First-principles data

- GaN(0001), with three Cl for every four top Ga atoms, etch step *GaCl + *N + HF(g) + H2O(g) → *GaCl-F + *N-H + H2O(g), where F is shared with Ga and Ga (HF splitting its H-F bond over GaCl and N, with H2O as the proton's relay), at a site where one N atom starts bonded to Ga at 1.93, Ga at 1.94, Ga at 1.95, Ga at 1.98 Å, 1.05 nm² cell: r²SCAN+rVV10 (remark: not checked against measurements; other bonds change too; the polar slab has an unscreened field) co-adsorption energy of both molecules before reaction (negative if bound) -1.43 eV
- Ge(100)-(2×1), with one OH and one H on each dimer, and every OH on the same side of the row, etch step (*Ge)2(*GeH)Ge(OH) + HF(g) + HF(g) → (*Ge)2(*GeH)GeF + HF(g) + H2O(g) (HF replacing OH, with a second HF as the proton's relay), at the Ge that starts bonded to O at 1.80, Ge at 2.44, Ge at 2.45 and Ge at 2.52 Å, whose 1.80 Å bond breaks, 1.28 nm² cell: HSE06-D3(BJ)//r²SCAN+rVV10 with a ωB97M-V cluster correction (remark: not checked against measurements) co-adsorption energy of both molecules before reaction (negative if bound) -1.53 eV, reaction energy (from the separated reactants to the separated products) -0.26 eV, reaction energy (from the separated reactants to the adsorbed products, before desorption) -1.21 eV, desorption energy of both gaseous products 0.95 eV
- β-Si3N4(10-10) (NH2: 4.5 nm⁻², NH: 4.5 nm⁻²), etch step (*N)3Si(NH2) + HF(g) + H2O(g) → (*N)3SiF + H2O(g) + NH3(g) (HF replacing NH2, with H2O as the proton's relay), 1.32 nm² supercell: r²SCAN+rVV10 (remark: not checked against measurements; a proton is already shared or passed in the adsorbed state) co-adsorption energy of both molecules before reaction (negative if bound) -1.79 eV
- α-cristobalite SiO2(101) with 4.9 OCH3 per nm², etch step (*O)3Si(OCH3) + HF(g) + HF(g) → (*O)3SiF + CH3OH(g) + HF(g) (HF replacing OCH3, with a second HF as the proton's relay), 1.63 nm² supercell: HSE06-D3(BJ)//r²SCAN+rVV10 (remark: not checked against measurements) co-adsorption energy of both molecules before reaction (negative if bound) -0.94 eV, reaction energy (from the separated reactants to the separated products) -0.25 eV, reaction energy (from the separated reactants to the adsorbed products, before desorption) -1.32 eV, desorption energy of both gaseous products 1.06 eV
- hydrogen-terminated silicon (110) with one Si-H bond per top-layer atom, etch step (*Si)(*SiH)2SiH + H2O(g) + H2O(g) → (*SiH)2SiH(OH) + *SiH + H2O(g) (H2O breaking the Si-Si back bond, with a second H2O as the proton's relay), 1.25 nm² supercell: HSE06-D3(BJ)//r²SCAN+rVV10 with a CCSD(T) cluster correction (remark: not checked against measurements) co-adsorption energy of both molecules before reaction (negative if bound) -0.46 eV, reaction energy (from the separated reactants to the separated products) -0.13 eV, reaction energy (from the separated reactants to the adsorbed products, before desorption) -0.45 eV, desorption energy of the gaseous product 0.32 eV
- OH/H-terminated GaAs(110) (OH on every top Ga, H on every top As), etch step *Ga + *AsH + HCl(g) + H2O(g) → *Ga-Cl + *AsH-H + H2O(g) (HCl splitting its H-Cl bond over Ga and AsH, with H2O as the proton's relay), surface unit cell of 1.35 nm²: HSE06-D3(BJ)//r²SCAN+rVV10 (remark: not checked against measurements; the surface is metastable, as it has a lower form) co-adsorption energy of both molecules before reaction (negative if bound) -1.12 eV, reaction energy (from the separated reactants to the separated products) -0.05 eV